Computed values

Cu2BeO2 [#139]
functional: r2SCAN
energy of formation: -1.4 eV/atom

Pt2GeP2S [#4], temperature: 300
functional: Boltzmann equation in PET-MAD, on a structure that the potential relaxed and DFT didn't
share of the lattice thermal conductivity that is tunnelling between modes at 300 K by the Boltzmann equation in a learned potential: 0.18 %
share of the heat-carrying phonons' scattering that is by four-phonon collisions at 300 K by the Boltzmann equation in a learned potential: 4.6 %
free path beyond which half of the heat is carried at 300 K by the Boltzmann equation in a learned potential: 168.7 nm
lattice thermal conductivity along a at 300 K by the Boltzmann equation in a learned potential: 30.23 W/(m K)
lattice thermal conductivity along b at 300 K by the Boltzmann equation in a learned potential: 31.49 W/(m K)
lattice thermal conductivity along c at 300 K by the Boltzmann equation in a learned potential: 29.91 W/(m K)

GeSiAs2 [#160]
functional: r2SCAN
electronic permittivity by r2SCAN: 10.24

CaV2O6 [C2/m], temperature: 300
functional: Boltzmann equation in PET-MAD, on a structure that the potential relaxed and DFT didn't
mean lattice thermal conductivity at 300 K by the Boltzmann equation in a learned potential: 3.08 W/(m K)
lattice thermal conductivity in its best direction at 300 K by the Boltzmann equation in a learned potential: 5.13 W/(m K)
lattice thermal conductivity in its worst direction at 300 K by the Boltzmann equation in a learned potential: 1.55 W/(m K)
ratio of the best direction's lattice thermal conductivity to the worst's at 300 K by the Boltzmann equation in a learned potential: 3.32
mean lattice thermal conductivity with one isotope of each element at 300 K by the Boltzmann equation in a learned potential: 3.09 W/(m K)
mean width of the phonons, as a share of their frequency, at 300 K by the Boltzmann equation in a learned potential: 5.44 %

La3CuAs2Te2 [#43], (1 0 0)-oriented surface
functional: r2SCAN
remark: perhaps lowered by a distortion
surface energy: 0.8 J/m2

ZrCu [#129]
functional: r²SCAN, quasi-harmonic to first order
mean linear thermal expansion at 300 K by r2SCAN: 9.9 10⁻⁶/K
mean linear thermal expansion from 300 to 1000 K by r2SCAN: 10.4 10⁻⁶/K
mean Grüneisen parameter at 300 K by r2SCAN: 1.54
thermal pressure coefficient at 300 K by r2SCAN: 3.57 MPa/K
measured: ZrCu (amorphous): linear thermal expansion coefficient 8.2 10⁻⁶/K (298 K, thermoelastic internal friction peak)

γ-TaON, (1 1 0)-oriented surface
functional: r2SCAN
ionization energy: 6.6 eV

LuHfTaO3 [#174], temperature: 300
functional: HSE06
lattice thermal conductivity in its best direction at 300 K by the Boltzmann equation in HSE06: 23.57 W/(m K)
mean lattice thermal conductivity with one isotope of each element at 300 K by the Boltzmann equation in HSE06: 18.74 W/(m K)
share of the heat-carrying phonons' scattering that is by four-phonon collisions at 300 K by the Boltzmann equation in HSE06: 3.4 %
free path beyond which half of the heat is carried at 300 K by the Boltzmann equation in HSE06: 46.1 nm
lattice thermal conductivity along a at 300 K by the Boltzmann equation in HSE06: 16.13 W/(m K)
lattice thermal conductivity along b at 300 K by the Boltzmann equation in HSE06: 16.13 W/(m K)

CsTaW6SbO24(NO2) [#146]
functional: r²SCAN+U
volume: 15 Å³/atom

SrIn2Se2S2 [#22]
functional: r²SCAN+rVV10
energy of formation: -1.2 eV/atom

CuAlAs4 [P41]
functional: r2SCAN
shear modulus: 38 GPa
Young's modulus: 96 GPa

Fe4Co3Sn [#166]
functional: r2SCAN
density: 8.46 g/cm³
energy above competing phases: 195 meV/atom
cohesive energy: 4.48 eV/atom
states at Fermi level: 0.69 per eV per atom